A recoiling C atom in C in Fd-3m (bonded to 4 C, 184-atom cell at 0 K, kicked about 3° off [100], 52° from pointing at a bonded neighbour, on a line that passes 0.2 Å from the C atom 3.5 Å ahead) was studied in r2SCAN molecular dynamics (remark: not checked against measurements), where its excess energy of the relaxed damaged cell over the undamaged cell following a recoil of 35.7 eV equals 18.72 eV.
Within PBEsol on r2SCAN geometries, a struck O lattice atom in Al2O3 (corundum structure, PKA coordinated by 4 Al, 190-atom supercell, T = 0 K, recoil away from a neighbor about 3° off that bond axis, 45° from the direction to a bonded neighbor, 60° from the c axis, impact parameter 1.0 Å with the O atom 4.5 Å ahead, single trajectory at a PKA energy of 35.7 eV) (remark: not checked against measurements) is found to have a stored energy of the relaxed damage of 10.86 eV.